crystal & symmetry & method & result \\
\hline
AgIn$_2$Sr & No. 160 & DFT-r2SCAN & atomic volume 28.8 A^3/atom \\
InRh$_2$Sc$_6$ & No. 71 & DFT-r2SCAN & magnetic polarization J 0.023 T; P(E$_F$) -9 % \\
BaC$_4$Mn$_3$O$_{12}$ & No. 155 & r2SCAN+U & separation of the two highest valence bands in the VBM spin channel 0.02 eV \\
Ba$_3$In$_4$Mg$_4$ & No. 71 & DFT-r2SCAN & elastic tensor component C$_{44}$ 19.0 GPa; elastic tensor component C$_{55}$ 22.5 GPa; elastic tensor component C$_{66}$ 27.7 GPa \\